formula & case & functional & result \\
\hline
cubic diamond (C) & germanium substitutional neighboring a lattice vacancy, charge +1, spin 1/2, about C2h symmetry, nucleus: C with 3 C at 1.51 to 1.52 Å and 1 Ge at 2.04 Å, 2.76 Å from the atom with the most spin, mean of 4 alike & PBEsol on HSE06 geometries & carbon-13 contact hyperfine coupling 17.8 MHz; dipolar part of the ¹³C hyperfine interaction, (A∥ − A$_{iso}$)/2 7.17 MHz; integrated spin magnetization in the atom's Voronoi volume 0.060 electrons \\
β-CSi & copper on the silicon site, 3C polytype, charge -2, spin 1/2, about C1 symmetry, nucleus: C with 4 Si at 1.87 to 1.91 Å, 4.76 Å from the atom with the most spin, the higher in isotropic coupling's size of 2 such & HSE & carbon-13 contact hyperfine coupling 9.52 MHz; dipolar part of the ¹³C hyperfine interaction, (A∥ − A$_{iso}$)/2 1.75 MHz; integrated spin magnetization in the atom's Voronoi volume 0.016 electrons; spin-up minus spin-down s occupation in the atom's PAW sphere 0.002 electrons; spin-up minus spin-down p occupation in the atom's PAW sphere 0.009 electrons \\